First-principles data

According to DFT-PBEsol, Al substituting for Ni in LaNiSb2 (P4/nmm) (25% Al) has a DOS near E_F (about ±0.4 eV) of 0.548 states/eV per atom.
At the DFT (LDA) level, a (010)-oriented surface of SbAlTe3 (P2_1/m) (8.1 Å thick film) shows a CBM depth below vacuum of 4.34 eV.
At the r2SCAN+D3(BJ) level, a neutral Zr vacancy (next to 4 S and 2 Se) in Hf2Zr2S3Se5 (P1) (24-atom cell) (remark: doubtful: a reported test of magnetic order or of stability may not show what is said of it) shows an average displacement of first-nearest-neighbor atoms away from the defect site of 0.236 Å and a maximum host-atom displacement of 1.148 Å.
At the DFT-PBEsol level, a (001)-oriented surface of NbWMo (C2/m) (9.0 Å thick film) shows a DOS near E_F (about ±0.2 eV) of 0.836 states/eV per atom.